Computed values

r2SCAN meta-GGA gives NiMnTa (space group Imma) a 5d orbital population per Ta atom (occupied states) of 4.1, a centre of gravity of the occupied Ta 5d states with respect to the Fermi energy of -2.37 eV, a 3d orbital population per Mn atom (occupied states) of 5.7, a centre of gravity of the occupied Mn 3d states with respect to the Fermi energy of -2.91 eV, a 3d orbital population per Ni atom (occupied states) of 8.7 and a centre of gravity of the occupied Ni 3d states with respect to the Fermi energy of -2.54 eV. r2SCAN meta-GGA gives SnGaMg₂ (space group P4/mmm) a 4s orbital population per Ga atom (occupied states) of 1.6, a centre of gravity of the occupied Ga 4s states with respect to the Fermi energy of -5.69 eV, a 4p orbital population per Ga atom (occupied states) of 2.7, a centre of gravity of the occupied Ga 4p states with respect to the Fermi energy of -3.12 eV, a 5s orbital population per Sn atom (occupied states) of 1.6 and a centre of gravity of the occupied Sn 5s states with respect to the Fermi energy of -7.34 eV.